Computed values

An N atom (bonded to 2 N, and to Hf of the surface) of intact adsorbed benzotriazole on clean monoclinic HfO2(-111) slab (at a coverage of 0.76/nm²) was studied in PBEsol ΔSCF on r2SCAN+rVV10 geometries (remark: not checked against measurements; at best metastable, as a reacted form is lower; less sure, as electrons probably drifted into a level that the hole pulls down), where its core-level N 1s binding-energy shift (relative to N bonded to 2 N in gaseous benzotriazole) equals 0.85 eV.